When the aqueous cleavage of the B-O bond of [B(OH)3-OSiH3]⁻ (a cluster model of borosilicate glass) by H3PO4 (3 further explicit waters, etchant at 1 mol/L, dissociative path) is calculated with ωB97M-V/C-PCM//B3LYP-D4 (remark: this method missed its lab check), the effective activation Gibbs energy at 25 °C (maximum rise above the lowest preceding minimum, reactants included) is 39.5 kJ mol⁻¹ and the log10 of the Eyring rate constant per bond (s⁻¹) at 25 °C and 1 M etchant is 5.9.

We ran rev-vdW-DF2 on a 5-layer stack of WSe2 in AbA CaC AcA CaC AcA stacking (registry given bottom first, anions in caps) (remark: not checked against measurements) and found that its mean on-site electrostatic potential of layer 2 with respect to that of layer 1 (layers labeled from the bottom) is 61.1 mV, its mean on-site electrostatic potential of layer 3 with respect to that of layer 2 (layers labeled from the bottom) is 0.6 mV, its mean on-site electrostatic potential of layer 4 with respect to that of layer 3 (layers labeled from the bottom) is 0.0 mV and its mean on-site electrostatic potential of layer 5 with respect to that of layer 4 (layers labeled from the bottom) is -9.7 mV.

When the dissociation of adsorbed C2H4 into adsorbed CH2CH and H on CH3C-precovered Ir(111) (3.9 CH3C per nm²) (surface cell area 1.03 nm²) is calculated with harmonic transition-state theory on r²SCAN+rVV10//rev-vdW-DF2 (remark: the same calculation in rev-vdW-DF2 missed its lab check on clean surfaces' barriers; any barrier to entering the layer is left out), the decadic logarithm of the reactive sticking coefficient at 300 °C in the absence of blocking by the layer is 0.0.

We ran r²SCAN+rVV10 on a parallel bilayer of MgCl2 on H-MoTe2 sliding from AbA BcA to AbA CaB stacking (sites lettered from the bottom, anions in capitals, strained to a common lattice) (remark: not checked against measurements) and found that its sliding barrier (out of AbA BcA stacking) is 13.24 meV per unit cell, its sliding barrier per area (out of AbA BcA stacking) is 1.205 meV/Å², its activation energy for sliding away from AbA CaB stacking is 5.97 meV per unit cell and its peak interlayer shear stress (out of AbA BcA stacking) is 265 MPa.

When an In atom (bonded to 5 O; 3.74 Å from the defect) at an O vacancy (charge 0; the missing O was bonded to 2 Ga and 1 Zn; nearest metals Ga at 1.6 Å, Ga at 1.7 Å, Zn at 2.6 Å, Ga at 3.3 Å and Zn at 3.5 Å) in amorphous InGaZnO4 with a low mass density of 5.24 g cm⁻³ is calculated with DFT (r2SCAN) (remark: such values missed their lab check, which had only other elements; a learned potential made the glass), the ¹¹⁵In quadrupole coupling C_Q (eQV_zz/h) is -338 MHz and the electric field gradient asymmetry parameter is 0.56.

When an In atom (bonded to 4 O at 2.03 to 2.15 Å) in amorphous In-Ga-Zn oxide (In:Ga:Zn = 4:2:3) (defect-free, quenched sample 6) is calculated with HSE06 on r²SCAN geometries (remark: such values missed their lab check, which had only other elements; a learned potential made the glass), the ¹¹⁵In quadrupole coupling C_Q (eQV_zz/h) is -237 MHz.

When ZrO2 in the polar orthorhombic Pca2_1 structure with Gd replacing 3.12% and Ga replacing 3.12% of the cations, charge-balanced by vacancies on 1.56% of the O sites (zero external stress, single Zr30GdGaO63 SQS cell, concerted ferroelectric switching via tetragonal geometry) is calculated with r²SCAN+rVV10 (remark: not checked against measurements), the polarization reversal barrier is 21.7 meV per formula unit, the E_reversed − E_initial (dopants fixed in place) is 18.4 meV per formula unit and the Ps along c (ΔP/2) is 41.8 μC cm⁻².

When an ordered monolayer of the thiol C6H6S (R-SH → RS* + ½ H2, R = phenyl) on adsorbate-free W(110) surface (grafting density 4.72 molecules/nm², 2 per simulation cell) is calculated with r²SCAN+rVV10 on rev-vdW-DF2 geometries (remark: not checked against measurements), the grafting energy per molecule from the vapour onto the ungrafted surface (favourable when negative) is -2.89 eV and the substrate work function before coating is 5.02 eV.

When CH3NCCH2 adsorbed on Al/Sc-terminated Al3Sc(111) is calculated with rev-vdW-DF2, the max. C-N bond length (adsorbate) is 1.47 Å.

We ran scalar-relativistic r²SCAN on an isolated system of one neutral potassium atom and one neutral vanadium atom (energetically lowest electronic state obtained) and found that its HOMO energy at 0.2 Å is -7.67 eV, its HOMO energy at 0.25 Å is -5.40 eV, its HOMO energy at 0.3 Å is -5.17 eV, its HOMO energy at 0.35 Å is -3.73 eV, its HOMO energy at 0.4 Å is -3.98 eV and its HOMO energy at 0.45 Å is -5.45 eV.

When Co(CH3CH(CH3)NC(CH2)NCH(CH3)CH3)(iPr-amd) adsorbed on Si-terminated CoSi2(111) (iPr-amd: N,N'-diisopropylacetamidinate) is calculated with rev-vdW-DF2, the smallest bond length between Co of the adsorbate and Si of the surface is 2.35 Å, the nearest-neighbor distance from adsorbate Co to surface Co is 2.40 Å, the smallest bond length between C of the adsorbate and Si of the surface is 1.99 Å, the smallest bond length between N of the adsorbate and Si of the surface is 1.86 Å, the smallest bond length between N of the adsorbate and Co of the surface is 2.12 Å and the maximum C–C bond distance in the adsorbate is 1.54 Å.

When polar orthorhombic (Pca21) HfO2 with In on 6.25% of the cation sites and Ta on 6.25% of the cation sites (stress-free, one quasi-random Hf28In2Ta2O64 cell, uniform polarization reversal through the tetragonal structure) is calculated with DFT (r2SCAN) (remark: not checked against measurements), the polarization reversal barrier is 79.5 meV per formula unit, the E_reversed − E_initial (dopants fixed in place) is -1.6 meV per formula unit and the Ps along c (ΔP/2) is 51.7 μC cm⁻².

We ran optB86b-vdW on r²SCAN geometries on Al vacancy hopping in TiAl3 (I4/mmm) (self-diffusion, element-rich limits from the pure elements or the onset of spontaneous vacancy formation, other compounds neglected) (remark: the same calculation in r2SCAN missed its lab check; an upper bound; diffusion in real samples may be far faster) and found that its activation energy of diffusion with equilibrium vacancies, Ti-rich is 2.60 eV and its activation energy of diffusion with equilibrium vacancies, Al-rich is 3.13 eV.

When an O atom (bonded to 2 In and 2 Zn; 3.03 Å from the defect) at an O vacancy holding one H (charge +1; as H on metal; the missing O was bonded to 1 In and 3 Zn; nearest metals Zn at 2.0 Å, Zn at 2.0 Å, In at 2.4 Å, Zn at 2.4 Å and Zn at 3.2 Å) in amorphous In-Zn mixed oxide with a molar In-to-Zn ratio of 1:3 is calculated with LAK on r²SCAN geometries (remark: such values missed their lab check; a learned potential made the glass; the sign means little, as η is near 1), the ¹⁷O C_Q is 3.13 MHz.

When the Si-terminated PtSi(011) slab with one O atom substituted for Si in its uppermost atomic plane (c > a > b cell setting, O does not stay on the site when relaxed) is calculated with r²SCAN+rVV10 on rescaled rev-vdW-DF2 geometries (remark: the same calculation in rev-vdW-DF2 missed its lab check on pure metals; a host atom moved far off its site; metastable, as the impurity lies lower away from the site), the substitutional formation energy E_f (μ_O from gaseous H2O minus H2, μ_Si from bulk solid Si) is 1.30 eV and the energy change on moving the impurity to this site from an equivalent site 5.1 Å below the surface is -1.65 eV.

When a suspended 1.01 nm diameter [100]-oriented nanowire of Pt (Fm-3m) (21 atoms in one repeat length) is calculated with DFT-PBEsol (remark: not checked against measurements), the energy ΔE above the bulk crystalline phase (T = 0 K) is 0.889 eV per atom and the excess energy per unit nominal surface area at 0 K is 2.40 J/m².

We ran DFT (r2SCAN) on an O atom (neighbours Zn at 1.97 Å (which has 4 O), Zn at 2.04 Å (4 O), Zn at 2.11 Å (4 O), In at 2.11 Å (5 O)) in amorphous In-Zn mixed oxide with a molar In-to-Zn ratio of 1:5 (quenched, defect-free, sample ID 2) (remark: not checked against measurements; a learned potential made the glass) and found that its O 1s binding energy shift without final-state effects, relative to the O average in the defect-free film is 0.58 eV.

We ran PBEsol ΔSCF on r²SCAN geometries on Sn at the As position (Sn_As) in GaAs (charge -1, atom: Sn with 4 Ga at 2.53 to 2.54 Å, part of the defect) (remark: such values missed their lab check, which had only other elements; one k-point can split like atoms by about 0.3 eV) and found that its Sn 3d core-level shift with respect to Sn_Ga in the +1 charge state is -2.20 eV.

We ran DFT (r2SCAN) on Fe at the Cu position (Fe_Cu) in θ-CuAl2 (remark: not checked against measurements) and found that its defect relaxation volume is -1.7 Å3, its on-site magnetic moment of the solute is 1.4 μ_B, its defect-induced change in total magnetic moment is 1.6 μ_B, its rate of change of formation energy with (001) in-plane biaxial tensile strain is -13 meV/% and its strain coefficient of the formation energy for uniaxial stress along [100], tension positive is -4 meV/%.

We ran transition-state theory on optB88-vdW//r²SCAN+rVV10 on the reaction [C4H8O]* + Ru(chd)(CO)3 → [C4H8O]Ru(chd)(CO)2* + CO (Ru(chd)(CO)3 = tricarbonyl(1,3-cyclohexadiene)ruthenium) at a full inhibitor layer of butanal (bound by butanal → C4H8O*; 0.9 per nm²) on a-Si3N4 with an areal density of 4.3 per nm² for NH2 and 4.3 per nm² for NH (supercell area 1.16 nm², p_gas = 10 Pa) (remark: not checked against measurements; a structure isn't fully relaxed; from a constrained structure, not a true saddle; its edge-sharing tetrahedra may be unusually reactive; one patch of a glass that a learned potential made; the final products' energy is unknown; the slab has a lower form; with estimated vibrations) and found that its log10 of the site-normalised net rate (s⁻¹) at 150 °C, parallel reactions not considered is -36.6, its log10 of the site-normalised net rate (s⁻¹) at 250 °C, parallel reactions not considered is -29.8 and its log10 of the site-normalised net rate (s⁻¹) at 350 °C, parallel reactions not considered is -25.2.

We ran ωB97M-V//ωB97X-D3(BJ) on dissociative electron attachment to gas-phase YOF yielding F⁻ and YO (remark: not checked against measurements) and found that its Eth (thermochemical, 0 K) is 2.66 eV.

When O at the N position (O_N) in GaN (dopant-favourable growth limit, (Δμ_O, Δμ_N) = (-3.37, -1.13) eV with respect to the elements) is calculated with r²SCAN with HSE06 band edges (remark: not checked against measurements), the energy of formation for net charge +1 with the electron chemical potential at the VBM is -1.86 eV and the formation energy (EF = Eg/2) is -0.25 eV.

We ran r²SCAN+rVV10 on the reaction NMe2* + H* → HNMe2 (ligand's removal by adsorbed hydrogen; following HNMe2 → NMe2* + H*) on bare Mo(110) (1.12 nm² cell) and found that its ΔZPE‡ is -0.01 eV and its zero-point vibrational contribution to the energy of reaction to the separated products is 0.14 eV.

When bis(tert-butylimido)bis(dimethylamido)molybdenum adsorbed on a full inhibitor layer of trimethoxy(propyl)silane (bound by Si(nPr)(OMe)3 + H* → SiC5H13O2* + CH4O; 2.8 per nm²) on OH-terminated amorphous SiO2 (4.1 OH nm⁻²) (1.45 nm² supercell) is calculated with transition-state theory on HSE06-D3(BJ)//r²SCAN+rVV10 (remark: not checked against measurements; one patch of a glass that a learned potential made; the slab has a lower form; with estimated vibrations), the log10 of the molecular desorption rate constant in s⁻¹ at 150 °C is 11.4.